Calculated properties

SCAN+rVV10 run on Ag2 As2 S7 (C2/m) (remark: doubtful: it includes the strain energy of another functional's geometry) finished: formation energy = 0.15 eV/atom
PBEsol+DMFT run on Co1 Si2 W1 Zr1 (I-4m2), -1.5% isotropic strain within the (001) plane finished: largest lasting moment of a d shell in the paramagnet = 0.605 μB, largest instantaneous moment of a d shell = 1.511 μB, mass enhancement of the quasiparticles = 1.531
DFT-r2SCAN run on Ba4Pd (Pm-3m) finished: formation energy = -0.25 eV/atom
DFT-r2SCAN run on Ni1 Pd2 Sn4 (R-3m), [1-100] axis strained uniaxially by +4.5% (remark: doubtful: the k-mesh, or the interpolation on it, may be too coarse) finished: lattice constant c = 27.43 Å, shortest distance from Pd to its first shell of neighbours = 2.588 Å, longest distance from Pd to its first shell of neighbours = 2.896 Å
DFT-PBEsol run on ordered Ta0.5Nb0.5As (Imm2), under biaxial strain of +2.4% in the (001) plane, other dimensions fixed finished: energy relative to the unstrained cell = 26.08 meV/atom, mean in-plane stress, positive in tension = 9.874 GPa
rMS-RPBEl run on Al2 In3 N2 Sb3 (R3m) finished: formation energy = 0.19 eV/atom
DFT (LDA) run on Ir1 V1 (P4/mmm), in the VCu lattice finished: density of states within about 0.2 eV of the Fermi level = 1.167 states/eV per atom, mean Fermi velocity = 4.833 10⁵ m/s
HSE06+D3 run on Cl2 Ge1 La2 (R-3m) finished: volume = 31.2 Å³/atom